Calculated properties

We ran rev-vdW-DF2 on adsorbed SiI on Mo(321) and found that its net Bader charge of the adsorbate is -0.42 e, its ΔΦ_ads at an area of 1.11 nm² per adsorbate is 0.39 eV and its highest adsorbate normal-mode frequency (harmonic approximation) is 437 cm⁻¹.
When a substitutional Pd impurity at the Al site (Pd_Al) in theta-copper dialuminide (I4/mcm) is calculated with DFT-PBEsol (remark: not checked against measurements), the defect relaxation volume is -3.3 Å^3, the dE_f/dε for biaxial strain in the (001) plane, tension positive is -33 meV/% and the dE_f/dε (uniaxial stress ∥ [100], tensile ε > 0) is -11 meV/%.
We ran r2SCAN ΔSCF on r2SCAN+rVV10 geometries on a surface Hf atom (bonded to 6 O, and to O of the adsorbate; 1.8 Å below the adsorbate-free surface's top heavy atom) beside intact adsorbed H2O2 on monoclinic HfO2(-111) hydroxylated to 2.3 bridged and 2.3 terminal OH groups/nm² (coverage = 0.76/nm2) (remark: its lab check passed, but had no case like this; less sure for a transition metal in a compound) and found that its binding energy offset of the hafnium 4f7/2 photoemission peak from the substrate's own peak is 0.11 eV, its initial-state component of the Hf 4f7/2 binding energy shift with respect to the substrate line is 0.03 eV and its final-state term of ΔEB(Hf 4f7/2) relative to the substrate peak is 0.08 eV.
We ran r2SCAN+rVV10 on the reaction Ta-O + H2 → Ta-H + H-O of one molecule with one Ta-O bond in a-Ta2O5 (for one 1.92 Å Ta–O bond chosen for its low-energy transition state, attacked Ta coordinated by 5 O, leaving O by 2 Ta, Ta–O–Ta angle 132°) (remark: not checked against measurements; a learned potential made the glass; the search is unsure in glasses with a metal) and found that its ΔE(free molecule + empty glass → pre-reaction complex) is 0.13 eV.
When an interstitial O2 molecule in 3:1:2 amorphous In-Ga-Zn oxide (ratio In:Ga:Zn) (void-adjacent site where it sits as triplet O2 in charge state 0, neither O bonded to a metal) is calculated with DD-PBE0 (remark: a learned potential made the glass; not checked against measurements, and a related check on crystals missed; one site in one model; includes a lasting rearrangement of the glass), the (0/2-) charge transition level below the CBM is 1.08 eV, the (0/-) charge transition level below the CBM is 1.56 eV and the (-/2-) charge transition level below the CBM is 0.60 eV.
We ran r2SCAN+rVV10 on SiMe2(NMe2)2 adsorbed on hydroxylated α-Al2O3(0001), with 15.3 bridging OH per nm² (undissociated, 0.73 molecules/nm²) (remark: not checked against measurements) and found that its E_slab+ads − E_slab − E_ads,free is -0.83 eV.
We ran r2SCAN on HSE06 geometries on the complex formed by H at an interstitial site and a substitutional F impurity at the O site (H_i–F_O) in low quartz (silica) (charge -1, spin 1/2, about C1 symmetry, nucleus: O with 2 Si at 1.59 to 1.71 Å, 3.02 Å from the atom with the most spin) (remark: this charge is never the stable one; in a test radical the isotropic part was over 25% off the all-electron value) and found that its ¹⁷O A_iso is -13.5 MHz and its ¹⁷O axial hyperfine parameter b with A∥ = a + 2b is -3.41 MHz.
When an O atom (bonded to 2 Ga and 1 Zn; 2.79 Å from the defect) at an O vacancy holding two H (charge 0; as two H on metals; the missing O was bonded to 2 In and 1 Ga; nearest metals Ga at 1.7 Å, In at 2.0 Å, In at 2.4 Å, Ga at 3.3 Å and Zn at 3.8 Å) in InGaZnO4 (amorphous, low density, 4.75 g/cm³) is calculated with DFT-r2SCAN (remark: such values missed their lab check; a learned potential made the glass; the sign means little, as η is near 1), the NQCC C_Q for ¹⁷O is 4.66 MHz and the quadrupolar asymmetry parameter ηQ is 0.94.
When interstitial H in diamond-cubic Ge (Fd-3m) (net spin 0 μB at charge +1 and 1 μB at charge 0) is calculated with DFT-HSE06 (remark: one charge is never the lowest (negative U)), the (+/0) charge transition level above the VBM is 0.70 eV and the (+/0) charge transition level below the CBM is 0.10 eV.
When a Cl atom (bonded to Si, and to Si of the surface) of intact adsorbed SiMe2Cl2 on adsorbate-free Si(100) with buckled Si-Si dimers in a p(2×2) arrangement (coverage = 0.85/nm2) is calculated with PBEsol ΔSCF on r2SCAN+rVV10 geometries (remark: its lab check passed, but had no case like this; at best metastable, as a reacted form is lower), the Cl 2p3/2 XPS binding energy referred to the vacuum level of the surface before adsorption and calibrated to a single measured peak is 205.39 eV.
When a vacuum-separated Hf0.5Zr0.5O2 (110) slab containing 6 cation planes and constructed from the tetragonal structure (space group P42/nmc) (top and bottom each with 1 replacement(s) of one O by 2 F per 26 Å² cell, alternating atomic layers of Hf and Zr, (hkl) in the 3.6 × 3.6 × 5.2 Å setting) is calculated with r2SCAN+rVV10 (remark: not checked against measurements; it may have no barrier to the lower form; only metastable), the surface energy γ (mean of both faces, relative to the crystal and free HF and H2O at 0 K) is 0.47 J/m2, the energy with respect to the bulk monoclinic (P21/c) phase and isolated HF and H2O molecules at 0 K is 223.1 meV per cation, the substitution energy per O replaced with 2 F, relative to the clean slab, with HF as reactant and H2O as by-product (negative if exothermic) is -2.819 eV, the energy relative to the most stable structure found for this film is 130 meV per cation, the abs. face-to-face vacuum-level offset is 0.06 eV and the ionization potential change ΔI compared with the bare slab (bulk valence band top to vacuum level, both faces averaged) is 0.41 eV.
When an In atom (bonded to 6 O; 2.71 Å from the defect) at interstitial H (charge -1; as a hydroxyl; nearest metals Ga at 2.4 Å, In at 2.7 Å, In at 2.8 Å, In at 2.8 Å and In at 3.2 Å) in amorphous In-Ga oxide (In:Ga = 2:1) is calculated with LAK on r2SCAN geometries (remark: such values missed their lab check, which had only other elements; a learned potential made the glass; it may ionize in a larger cell; metals trap two of the electrons, and in HSE06 such forms are almost never as stable as charge +1), the ¹¹⁵In quadrupolar coupling constant C_Q is 197 MHz.